bare RuO₂(110) surface, ordered monolayer of the amine C4H11N (R-NH2 → RNH2*, R = butyl), molecular coverage 5.1 nm⁻², 2 per periodic cell by rev-vdW-DF2 (remark: not checked against measurements; r2SCAN+rVV10's magnetism here may be an artefact) -> Φ_bare 5.68 eV
bare Pt(111) surface, ordered monolayer of the sulfonic acid C6H6O3S (R-SO3H → RSO3* + ½ H2, R = phenyl), molecular coverage 4.28 nm⁻², 2 per periodic cell by r2SCAN+rVV10 on rev-vdW-DF2 geometries (remark: not checked against measurements) -> Φ_bare 5.84 eV
bare Au(111) surface, ordered monolayer of the carboxylic acid C7H6O2 (R-COOH → RCOO* + ½ H2, R = phenyl), molecular coverage 3.43 nm⁻², 1 per periodic cell by optB88-vdW on rev-vdW-DF2 geometries (remark: not checked against measurements; noisy by about 0.05 eV; without the herringbone reconstruction) -> Φ_bare 5.49 eV
bare Al(111) surface, ordered monolayer of the phosphonic acid C8H19O3P (R-PO(OH)2 → RPO3* + H2, R = octyl), molecular coverage 4.84 nm⁻², 1 per periodic cell by r2SCAN+rVV10 on rev-vdW-DF2 geometries (remark: not checked against measurements) -> Φ_bare 4.21 eV
bare Ir(111) surface, ordered monolayer of the phosphonic acid C12H11O3P (R-PO(OH)2 → RPO3H* + ½ H2, R = biphenyl-4-yl), molecular coverage 4.49 nm⁻², 2 per periodic cell by BEEF-vdW on rev-vdW-DF2 geometries (remark: not checked against measurements) -> Φ_bare 5.72 eV
bare RuAl(110) surface, ordered monolayer of the sulfonic acid C18H38O3S (R-SO3H → RSO3* + ½ H2, R = octadecyl), molecular coverage 3.99 nm⁻², 1 per periodic cell by optB88-vdW on rev-vdW-DF2 geometries (remark: not checked against measurements; r2SCAN+rVV10's magnetism here may be an artefact; noisy by about 0.05 eV) -> Φ_bare 4.92 eV
bare ZrN(100) surface, ordered monolayer of the phosphonic acid C4H11O3P (R-PO(OH)2 → RPO3H* + ½ H2, R = butyl), molecular coverage 4.77 nm⁻², 1 per periodic cell by optB88-vdW on rev-vdW-DF2 geometries (remark: not checked against measurements; noisy by about 0.05 eV) -> Φ_bare 2.71 eV
bare Ni(111) surface, ordered monolayer of the sulfonic acid C8H18O3S (R-SO3H → RSO3* + ½ H2, R = octyl), molecular coverage 3.21 nm⁻², 1 per periodic cell by optB88-vdW on rev-vdW-DF2 geometries (remark: not checked against measurements; noisy by about 0.05 eV) -> Φ_bare 5.39 eV
bare CoSi2(111), ending in a Si-Co-Si trilayer, ordered monolayer of the thiol C10H5F17S (R-SH → RS* + ½ H2, R = 1H,1H,2H,2H-perfluorodecyl), 3.28 molecules per nm², 2 per cell by optB88-vdW on rev-vdW-DF2 geometries (remark: not checked against measurements; noisy by about 0.05 eV) -> Φ_bare 5.32 eV
bare TiN(100) surface, ordered monolayer of the carboxylic acid C12H25NO2 (R-COOH → RCOO* + ½ H2, R = 11-aminoundecyl), molecular coverage 4.48 nm⁻², 2 per periodic cell by optB88-vdW on rev-vdW-DF2 geometries (remark: not checked against measurements; noisy by about 0.05 eV) -> Φ_bare 3.18 eV
bare Cu(110) surface, ordered monolayer of the phosphonic acid C4H11O3P (R-PO(OH)2 → RPO3H* + ½ H2, R = butyl), molecular coverage 3.72 nm⁻², 1 per periodic cell by BEEF-vdW on rev-vdW-DF2 geometries (remark: not checked against measurements) -> Φ_bare 4.66 eV
bare Co(0001), ordered monolayer of the alcohol C12H26O (R-OH → RO* + ½ H2, R = dodecyl), 3.81 molecules per nm², 1 per cell by optB88-vdW on rev-vdW-DF2 geometries (remark: not checked against measurements; noisy by about 0.05 eV) -> Φ_bare 5.23 eV
bare Ti(0001), ordered monolayer of the thiol C10H5F17S (R-SH → RS* + ½ H2, R = 1H,1H,2H,2H-perfluorodecyl), 3.37 molecules per nm², 1 per cell by optB88-vdW on rev-vdW-DF2 geometries (remark: not checked against measurements; r2SCAN+rVV10's magnetism here may be an artefact; noisy by about 0.05 eV) -> Φ_bare 4.58 eV
bare Ag(111) surface, ordered monolayer of the amine C18H39N (R-NH2 → RNH2*, R = octadecyl), molecular coverage 4.63 nm⁻², 1 per periodic cell by optB88-vdW on rev-vdW-DF2 geometries (remark: not checked against measurements; noisy by about 0.05 eV) -> Φ_bare 4.78 eV
bare θ-TaN(0001), ending in Ta, ordered monolayer of the carboxylic acid C9H18O2 (R-COOH → RCOO* + ½ H2, R = octyl), 3.84 molecules per nm², 2 per cell by rev-vdW-DF2 (remark: not checked against measurements) -> Φ_bare 5.29 eV
bare Rh(111) surface, ordered monolayer of the thiol C12H23F3S (R-SH → RS* + ½ H2, R = 12,12,12-trifluorododecyl), molecular coverage 3.22 nm⁻², 1 per periodic cell by optB88-vdW on rev-vdW-DF2 geometries (remark: not checked against measurements; noisy by about 0.05 eV) -> Φ_bare 5.47 eV
bare β-Mo2N(001), ordered monolayer of the amine C4H11N (R-NH2 → RNH2*, R = butyl), 3.69 molecules per nm², 2 per cell by optB88-vdW on rev-vdW-DF2 geometries (remark: not checked against measurements; r2SCAN+rVV10's magnetism here may be an artefact; noisy by about 0.05 eV) -> Φ_bare 4.15 eV
bare NiAl(110) surface, ordered monolayer of the carboxylic acid C5H10O2 (R-COOH → RCOO* + ½ H2, R = butyl), molecular coverage 3.46 nm⁻², 2 per periodic cell by optB88-vdW on rev-vdW-DF2 geometries (remark: not checked against measurements; noisy by about 0.05 eV) -> Φ_bare 4.88 eV